Calculated properties

Calculations on NiPZn (space group No. 129) with DFT-r2SCAN yield a crystallographic density Dx of 6.595 g/cc, an average nearest-neighbor distance ⟨dNN⟩ of 2.328 angstrom, a unit-cell parameter a of 3.808 angstrom, a cell length c of 5.383 angstrom and a mean distance d_avg of the 9 nearest atoms from the Zn site of 2.610 angstrom.

With PET-OMat-S (machine-learned potential), we obtain for Al3MoY2 (space group No. 166) an average volume per atom of 20 Å³ per atom.

With PET-OMat-S (machine-learned potential), we obtain for Ta3Mn3Ir3Al2Tl (space group Imm2) (-1.5% biaxial strain in the (001) plane) an average volume per atom of 15 Å³ per atom.

Calculations on HfSSe (space group No. 156) with rVV10 (remark: without LO-TO splitting) yield a highest optical phonon frequency at Γ of 307 cm⁻¹.

Calculations on SbTe2Tl (space group No. 160) with DFT-HSE06 (remark: without LO-TO splitting) yield a highest optical phonon frequency at Γ of 149 cm⁻¹.

With DFT-r2SCAN, we obtain for Sr2GeN2F2 (space group P-3m1) a formation energy from the elements of -2.0 eV per atom.

Calculations on Hg3Ni2Zr (space group No. 191) with PET-OMat-S (machine-learned potential) yield a stiffness matrix element C44 of 46.03 GPa, a Voigt-Reuss-Hill Poisson ratio ν_VRH of 0.378, a longitudinal sound velocity vl (polycrystalline) of 3.563 km/s, a transverse sound velocity vt of the polycrystalline aggregate of 1.579 km/s and a ΘD (elastic) of 199.2 K.

With DFT-PBEsol, we obtain for CrMgO6Sr2 (space group No. 87) a unit-cell parameter a of 5.423 angstrom, a cell length c of 7.728 angstrom, a crystallographic density Dx of 5.079 g/cc and an average nearest-neighbor distance ⟨dNN⟩ of 2.000 angstrom.

Calculations on PV (space group No. 187) with DFT-PBEsol (remark: doubtful: the average over energy may be far from the value at the Fermi level itself, and can even change the other way) yield an electronic DOS in a window of about ±0.4 eV centered on the Fermi energy of 0.447 states/eV per atom.

With PET-MAD-S 1.6 (machine-learned potential), we obtain for Nb2Zr (space group No. 63) an average volume per atom of 20 Å³ per atom.

Calculations on ordered Ca2NCl0.5I0.5 (space group No. 166) (-2.4% biaxial strain parallel to (11-20)) with SevenNet-l3i5 (machine-learned potential) (remark: without LO-TO splitting) yield a highest optical phonon frequency at Γ of 421 cm⁻¹.

With DFT-PBEsol, we obtain for C4Ca3Co (space group No. 12) (+1% equibiaxial strain in (100), other strain components zero) an electronic DOS in a window of about ±0.2 eV centered on the Fermi energy of 0.307 states/eV per atom, a strain-induced change in total energy of 1.434 meV per atom and an average of the two in-plane principal stresses (tension taken as positive) of 1.482 GPa.

With DFT-r2SCAN, we obtain for AgCuHfMgTe4 (space group No. 82) a crystallographic density Dx of 5.813 g/cc, an average nearest-neighbor distance ⟨dNN⟩ of 2.669 angstrom, a unit-cell parameter a of 6.374 angstrom, a cell length c of 12.44 angstrom, a mean interatomic distance between copper and its 4 nearest neighbouring atoms of 2.597 angstrom and a mean interatomic distance between silver and its 4 nearest neighbouring atoms of 2.812 angstrom.

Calculations on KRb2Sc3Te6 (space group No. 8) with PET-OMat-S (machine-learned potential) yield a shear modulus (VRH average) of 16.64 GPa, a Young's modulus E in the Hill approximation of 41.89 GPa, a Γ-point frequency of the computational cell's topmost phonon branch of 228.2 cm⁻¹, a mixing energy relative to RbScTe2 and KScTe2 in the R3m structure of 1.905 meV per atom, a Voigt-Reuss-Hill Poisson ratio ν_VRH of 0.259 and a longitudinal sound velocity vl (polycrystalline) of 3.382 km/s.

Calculations on Sc6AlGaN2 (space group Fm-3m) with DFT (LDA) yield an electronic DOS in a window of about ±0.2 eV centered on the Fermi energy of 0.470 states/eV per atom.

With DFT (LDA), we obtain for AuInSb2 (space group No. 25) an electronic DOS in a window of about ±0.2 eV centered on the Fermi energy of 0.457 states/eV per atom and a Fermi-surface average of vF of 8.341 10⁵ m/s.